DFT results

With DFT (r2SCAN), we obtain for Sr2Mg3F10 (C2/m) a ⟨V_Bader⟩(Sr) of 16.6 Å³, a ⟨V_Bader⟩(Mg) of 4.3 Å³ and a ⟨V_Bader⟩(F) of 13.6 Å³. With DFT (r2SCAN), we obtain for Ca6ZnAl (I4/mmm) a ⟨V_Bader⟩(Ca) of 28.5 Å³, a ⟨V_Bader⟩(Zn) of 46.3 Å³ and a ⟨V_Bader⟩(Al) of 53.4 Å³.